DFT results

* Mg3InTe4 in I-42m: r2SCAN+rVV10 L* 55, a* (CIELAB colour) -2, yellowness (b*) -3, chroma in the CIE L*a*b* colour space 4
* La2Ni4GaAs3 in P-4m2: r2SCAN resistivity–mean free path product along the worst axis 26.7 ×10⁻¹⁶ Ω m²
* CrNa<sub>3</sub>Np<sub>2</sub>S<sub>6</sub> in C2/m, no. 12: HSE06 calculated lowest direct bandgap 1.17 eV
* O<sub>4</sub>TiZn<sub>2</sub> in C2/m, no. 12: r2SCAN C44 73.2 GPa, C55 78.6 GPa, C66 37.9 GPa, C15 -79.2 GPa, C25 -42.9 GPa, C35 -79.3 GPa
* Ga<sub>4</sub>MgY in Immm, no. 71: r2SCAN resistivity–mean free path product along the worst axis 24.6 ×10⁻¹⁶ Ω m²
* ordered Rb<sub>0.75</sub>Na<sub>0.25</sub>F in I4/mmm, no. 139: r2SCAN shifted to the HSE06 gap direct absorption edge (α = 1 μm⁻¹) 7.63 eV, calculated energy difference ΔE (absorption onset minus band gap) 0.17 eV, direct absorption edge (α = 10 μm⁻¹) 8.49 eV, linear absorption coefficient (direct transitions, 589 nm) 0.00 per μm, ideal PCE at 0.5 μm absorber thickness (direct transitions only) 0.0 %
* Ca<sub>2</sub>RhSi<sub>2</sub> in C2/m, no. 12: r2SCAN Im ε<sub>inter</sub> at ħω = 3 eV 10, Im ε<sub>inter</sub> at ħω = 5 eV 6.1
* In<sub>4</sub>Pd<sub>15</sub>Pt in P4/mmm, no. 123: r2SCAN average Bader volume per Pd atom 16.0 Å³, average Bader volume per Pt atom 17.2 Å³, average Bader volume per In atom 14.5 Å³